Calculated properties

| formula | system | theory | remark | result |
|---|---|---|---|---|
| a-InGaZnO (In:Ga:Zn = 10:1:1) | O atom (bonded to 4 In; 2.82 Å from the defect) at an O vacancy (charge +2; the missing O was bonded to 4 In; nearest metals In at 2.3 Å, In at 2.5 Å, In at 2.5 Å, In at 3.1 Å and In at 3.6 Å) | HSE06 on r2SCAN geometries | such values missed their lab check; a learned potential made the glass | NQCC C_Q for ¹⁷O 3.64 MHz |
| a-InGaZnO (In:Ga:Zn = 4:1:1) | O atom (bonded to 3 In; to 3 In and 1 Zn without the defect; 2.77 Å from the defect) at two interstitial H from a split H2 (charge 0; as one H on metal and a hydroxyl; the metals nearest to either H are In at 1.8 Å, In at 2.6 Å, In at 2.6 Å, In at 2.6 Å and In at 2.7 Å) | LAK on r2SCAN geometries | such values missed their lab check; a learned potential made the glass | NQCC C_Q for ¹⁷O 4.61 MHz |
| a-InGaZnO (In:Ga:Zn = 3:1:1) | O atom (bonded to 2 In and 2 Zn; 3.81 Å from the defect) at interstitial H (charge +1; as a hydroxyl; nearest metals In at 2.4 Å, Zn at 2.6 Å, In at 2.6 Å, In at 2.9 Å and Ga at 3.0 Å) | HSE06 on r2SCAN geometries | such values missed their lab check; a learned potential made the glass | NQCC C_Q for ¹⁷O 3.29 MHz |
| amorphous Ga-Zn oxide (Ga:Zn = 1:1) | O atom (bonded to 2 Ga and 1 Zn at 1.82 to 1.93 Å), defect-free, quenched sample 5 | LAK on r2SCAN geometries | such values missed their lab check; a learned potential made the glass; the sign means little, as η is near 1 | NQCC C_Q for ¹⁷O 4.40 MHz |
| a-Ga-Zn-O (cation ratio Ga:Zn = 5:1) | O atom (bonded to 3 Ga; 3.95 Å from the defect) at interstitial H (charge +1; as a hydroxyl; nearest metals Ga at 2.4 Å, Ga at 2.4 Å, Ga at 2.8 Å, Ga at 3.0 Å and Ga at 3.1 Å) | HSE06 on r2SCAN geometries | such values missed their lab check; a learned potential made the glass | NQCC C_Q for ¹⁷O 5.63 MHz |
| a-InGaZnO (In:Ga:Zn = 2:1:1) | O atom (bonded to 2 In and 1 Zn; 3.44 Å from the defect) at an O vacancy with one H 3.4 Å away (charge -1; as H on metal; the missing O was bonded to 3 In and 1 Zn; the metals nearest to the vacant site are Ga at 1.6 Å, In at 1.7 Å, In at 2.4 Å, Zn at 3.0 Å and In at 3.6 Å) | HSE06 on r2SCAN geometries | such values missed their lab check; a learned potential made the glass; metals trap two of the electrons, and in HSE06 such forms are almost never as stable as charge +1 | NQCC C_Q for ¹⁷O 4.32 MHz |
| a-In-Ga-O (cation ratio In:Ga = 1:5) | O atom (bonded to 1 In and 2 Ga; 2.86 Å from the defect) at an O vacancy holding one H (charge +1; as H on metal; the missing O was bonded to 1 In and 2 Ga; nearest metals Ga at 1.9 Å, Ga at 2.1 Å, In at 2.2 Å, Ga at 3.6 Å and Ga at 3.6 Å) | r2SCAN meta-GGA | such values missed their lab check; a learned potential made the glass | NQCC C_Q for ¹⁷O 4.62 MHz; η_Q 0.33 |
| amorphous In-Ga-Zn oxide (In:Ga:Zn = 5:1:3) | O atom (bonded to 3 In and 1 Zn; 2.75 Å from the defect) (the lower in coupling of 2 such) at an O vacancy with one H 2.5 Å away (charge -1; as H on metal; the missing O was bonded to 2 In, 1 Ga and 1 Zn; the metals nearest to the vacant site are In at 1.8 Å, In at 1.9 Å, In at 2.7 Å, In at 3.3 Å and Ga at 3.6 Å) | r2SCAN meta-GGA | such values missed their lab check; a learned potential made the glass; it may ionize in a larger cell; metals trap two of the electrons, and in HSE06 such forms are almost never as stable as charge +1 | NQCC C_Q for ¹⁷O 0.67 MHz; η_Q 0.83 |